Computed values

We ran r2SCAN on monoclinic BiCaO$_{2}$Cl in P2$_{1}$/m, No. 11 and found that its vibrational free energy (50 K) is 46 meV/atom, its vibrational free energy (100 K) is 43 meV/atom, its vibrational free energy (200 K) is 27 meV/atom, its vibrational free energy (298 K) is 2 meV/atom, its vibrational free energy (600 K) is -114 meV/atom and its vibrational free energy (1000 K) is -325 meV/atom.
We ran r2SCAN+rVV10 on monoclinic Ga$_{2}$Te$_{2}$S in Cc, No. 9 and found that its vibrational free energy (50 K) is 28 meV/atom, its vibrational free energy (100 K) is 22 meV/atom, its vibrational free energy (200 K) is -1 meV/atom, its vibrational free energy (298 K) is -36 meV/atom, its vibrational free energy (600 K) is -185 meV/atom and its vibrational free energy (1000 K) is -441 meV/atom.
We ran r2SCAN+rVV10 on tetragonal GaMnCu$_{2}$Te$_{4}$ in I$\bar{4}$2m, No. 121 and found that its vibrational free energy (50 K) is 23 meV/atom, its vibrational free energy (100 K) is 17 meV/atom, its vibrational free energy (200 K) is -9 meV/atom, its vibrational free energy (298 K) is -46 meV/atom, its vibrational free energy (600 K) is -204 meV/atom and its vibrational free energy (1000 K) is -473 meV/atom.
We ran r2SCAN+rVV10 on rhombohedral cadmium(II) selenide in R3m, No. 160 and found that its vibrational free energy (50 K) is 21 meV/atom, its vibrational free energy (100 K) is 14 meV/atom, its vibrational free energy (200 K) is -14 meV/atom, its vibrational free energy (298 K) is -53 meV/atom, its vibrational free energy (600 K) is -218 meV/atom and its vibrational free energy (1000 K) is -496 meV/atom.
We ran r2SCAN on tetragonal Ru$_{2}$EuSi$_{2}$ in I4/mmm, No. 139 and found that its vibrational free energy (50 K) is 42 meV/atom, its vibrational free energy (100 K) is 39 meV/atom, its vibrational free energy (200 K) is 25 meV/atom, its vibrational free energy (298 K) is 0.0 meV/atom, its vibrational free energy (600 K) is -115 meV/atom and its vibrational free energy (1000 K) is -327 meV/atom.
We ran r2SCAN on KNaGeO3 in Pna21 and found that its vibrational free energy (50 K) is 58 meV/atom, its vibrational free energy (100 K) is 56 meV/atom, its vibrational free energy (200 K) is 43 meV/atom, its vibrational free energy (298 K) is 22 meV/atom, its vibrational free energy (600 K) is -80 meV/atom and its vibrational free energy (1000 K) is -271 meV/atom.
We ran r2SCAN+U on tetragonal NiZnGeO$_{4}$ in P4$_{1}$22, No. 91 and found that its vibrational free energy (50 K) is 71 meV/atom, its vibrational free energy (100 K) is 71 meV/atom, its vibrational free energy (200 K) is 64 meV/atom, its vibrational free energy (298 K) is 50 meV/atom, its vibrational free energy (600 K) is -27 meV/atom and its vibrational free energy (1000 K) is -185 meV/atom.
We ran r2SCAN+rVV10 on monoclinic OsY$_{4}$Br$_{4}$ in C2/c, No. 15 and found that its vibrational free energy (50 K) is 23 meV/atom, its vibrational free energy (100 K) is 17 meV/atom, its vibrational free energy (200 K) is -7 meV/atom, its vibrational free energy (298 K) is -42 meV/atom, its vibrational free energy (600 K) is -196 meV/atom and its vibrational free energy (1000 K) is -459 meV/atom.
When orthorhombic ZnNa$_{2}$Br$_{4}$ in Pnma, No. 62 is calculated with r2SCAN+rVV10, the vibrational free energy (50 K) is 20 meV/atom, the vibrational free energy (100 K) is 13 meV/atom, the vibrational free energy (200 K) is -15 meV/atom, the vibrational free energy (298 K) is -55 meV/atom, the vibrational free energy (600 K) is -221 meV/atom and the vibrational free energy (1000 K) is -501 meV/atom.
We ran r2SCAN on monoclinic magnesium hydrogen selenite in P2$_{1}$/c, No. 14 and found that its vibrational free energy (50 K) is 112 meV/atom, its vibrational free energy (100 K) is 110 meV/atom, its vibrational free energy (200 K) is 101 meV/atom, its vibrational free energy (298 K) is 86 meV/atom, its vibrational free energy (600 K) is 9 meV/atom and its vibrational free energy (1000 K) is -142 meV/atom.
When BiAl2Se4 in P4/nnc is calculated with r2SCAN+rVV10, the vibrational free energy (50 K) is 33 meV/atom, the vibrational free energy (100 K) is 28 meV/atom, the vibrational free energy (200 K) is 6 meV/atom, the vibrational free energy (298 K) is -25 meV/atom, the vibrational free energy (600 K) is -165 meV/atom and the vibrational free energy (1000 K) is -408 meV/atom.
We ran r2SCAN on alpha-LiNH2 in I-4 and found that its vibrational free energy (50 K) is 185 meV/atom, its vibrational free energy (100 K) is 184 meV/atom, its vibrational free energy (200 K) is 179 meV/atom, its vibrational free energy (298 K) is 169 meV/atom, its vibrational free energy (600 K) is 112 meV/atom and its vibrational free energy (1000 K) is -8 meV/atom.